Calculated properties

crystal & symmetry & case & functional & remark & result \\
\hline
silicon disulfide & No. 14 & In$_{\mathrm{Si}}$, 1/12 substitution & r2SCAN+D3(BJ) & - & substitutional energy 2.02 eV \\
ordered Sn$_{0.2}$Ge$_{0.8}$S$_{0.4}$Te$_{0.6}$ & No. 160 & (11$\bar{2}$0) surface, 6.1 Å thin film & GGA-PBEsol & - & calculated energy gap 0.45 eV \\
BaSrLaFeO6 & F-43m & - & WC & not the ground state & calculated energy gap 0.43 eV \\
AgHg3BiO6 & R-3c & - & SCAN+rVV10 & - & ΔH$_f$ -0.49 eV per atom \\
RhSr$_2$ & No. 225 & (111) surface, 8.3 Å thin film & SCAN+rVV10 & - & N(E) within ~0.2 eV of E$_F$ 1.073 states/eV per atom \\
Ca$_3$GaMg$_2$ & No. 65 & (010) surface, 16.1 Å thin film & r²SCAN & - & WF 2.97 eV \\
As$_2$NNi$_2$Sr$_2$ & No. 12 & (010) surface, 7.9 Å thin film & HSEsol & doubtful: it includes the strain energy of another functional's geometry & surface energy 0.97 J/m² \\
In$_4$Ti$_5$ & No. 139 & - & HSE & - & calculated energy gap 0.00 eV \\
Mn$_2$Na$_3$O$_6$Sb & No. 12 & V$_{\mathrm{Mn}}^{0}$, 48-atom cell, μ$_i$ = μ$_i$(pure element) & HSE & - & formation energy E$_f$ 3.42 eV \\
Co$_3$Mn$_3$Si$_2$ & No. 160 & (11$\bar{2}$0) surface, 3.9 Å thin film & HSE & - & total magnetic moment per atom 2.22 μ_B/atom \\
TlHF2 & - & (100) film, about 9 Å thick (on the ordered crystal's own axes) & sX-LDA & - & calculated energy gap 4.33 eV \\
ordered Mg$_{0.25}$Zn$_{0.75}$S & No. 156 & Br$_{\mathrm{S}}$ (site 7 of 8), 1/24 substitution & HSE & doubtful & total magnetic moment per cell 0.500 μB; largest local magnetic moment (spin contribution) 0.010 μB \\
Al$_3$Cu$_2$Pt$_3$ & No. 99 & Al$_{\mathrm{Cu}}^{0}$ (next to 8 Al and 4 Pt), 32-atom host supercell & HSEsol & - & N(E) within ~0.4 eV of E$_F$ 0.291 states/eV per atom \\
K$_2$MgSnTe$_4$ & No. 121 & (100) surface, 12.8 Å thin film & HSE & - & electron affinity 3.93 eV \\
ordered In$_{0.1}$Al$_{0.9}$Sb & No. 1 & Ti$_{\mathrm{Al}}$ (site 9 of 9), 1/18 substitution & r2SCAN+D3(BJ)-ATM & doubtful: the cell isn't fully relaxed & total magnetic moment per cell 1 μB; largest local magnetic moment (spin contribution) 0.949 μB \\
CaH2PbO2Br2 & Cm & N substituting for O (3-fold site), 1 in 8 & r²SCAN & doubtful: the result may have an error that comes from the set-up or the analysis & largest local magnetic moment (spin contribution) 0.229 μB \\
Ba$_2$Cl$_6$Sr & No. 189 & S$_{\mathrm{Cl}}$ (12-fold site), 1/36 substitution & HSE & - & calculated widest gap in the density of states around E$_F$ 2.739 eV; calculated energy of the lowest unoccupied state relative to the highest occupied state 1.969 eV; total magnetic moment per cell 1 μB \\
nickel oxide & No. 166 & Re$_{\mathrm{Ni}}$, 1/14 substitution & DFT-LDA & - & total magnetic moment per cell 0.976 μB; largest local magnetic moment (spin contribution) 1.307 μB \\
PtCu2 & P-3m1 & (11-20) surface, 8.0 Å film & DFT-LDA & - & N(E) within ~0.2 eV of E$_F$ 0.598 states/eV per atom \\
Ag$_5$BiSc$_6$ & No. 12 & - & BEEF-vdW & - & N(E) within ~0.4 eV of E$_F$ 1.093 states/eV per atom \\
Nb$_2$SbTi & No. 131 & Pb$_{\mathrm{Sb}}$, 1/8 substitution & GGA-PBEsol & - & substitutional energy 1.48 eV \\
sodium metathioborate & No. 167 & Pb$_{\mathrm{Na}}$, dopant: Pb, 8.33% & LC-ωPBE & - & total magnetic moment per cell 1 μB; largest local magnetic moment (spin contribution) 0.171 μB \\
Fe$_2$La$_2$NP$_2$ & No. 12 & (110) surface, 6.9 Å thin film & r2SCAN+rVV10 & - & calculated energy gap 0.00 eV \\
AgAlSiO4 & I-4 & Sn substituting for Al, 1 in 5 & GGA-PBEsol & doubtful & total magnetic moment per cell 0.469 μB; largest local magnetic moment (spin contribution) 0.108 μB \\